Simulation summary

Compound; Symmetry; Theory; Remark; Result
Be2Cd2S3Se; Amm2; MACE-MPA-0 (machine-learned potential); -; average volume per atom 20 Å³/atom
Ba3NbO9SrTa; P3m1; LDA; -; ΔHf -3.3 eV atom⁻¹
BeMgSe4Zn2; P3m1; HSE06; -; computed minimum direct energy gap 3.005 eV
NbNi2Zn3; P4/mmm; r²SCAN+rVV10; -; ΔHf -0.2 eV atom⁻¹
CoMg3Ni2Pt6; C2/m; GAM; doubtful: it relaxed to a cell whose proportions differ from the given one's by over 8%; ΔHf -0.3 eV atom⁻¹
O4SiZn2; I-42m; MACE-MPA-0 (machine-learned potential); without LO-TO splitting; highest-frequency Γ mode without LO–TO splitting 855 cm-1
Rh5Sn; Cmmm; HISS; -; average volume per atom 14 Å³/atom
CaCu2Zr; P4/mmm; PBEsol; doubtful; "average electron speed at the Fermi level 2.903 10⁵ m/s; bare c-axis plasma frequency ωp,c 2.302 eV"